{"compound": "Na4Zr2Ge3O12", "space_group": "R-3c", "method": "DFT (r2SCAN)", "rate of change of the band gap with pressure [meV/GPa]": 34.2, "computed hydrostatic deformation potential of the gap (dE_g/dlnV) [eV]": -3.07, "computed slope of the minimum direct gap vs. ln(V/V0) [eV]": -3.07, "incompressibility K [GPa]": 89.8}
{"compound": "NaCdSe", "space_group": "P-1, no. 2", "method": "r2SCAN+rVV10", "m*_DOS (electrons) [m_e]": 0.75, "Nc at 300 K [per cm³]": 1.6e+19, "energy separation between the two lowest conduction bands [eV]": 0.97, "hole effective mass mp* [m_e]": 0.60, "density-of-states mass md* for holes [m_e]": 1.6, "effective DOS Nv (T = 300 K) [per cm³]": 4.9e+19}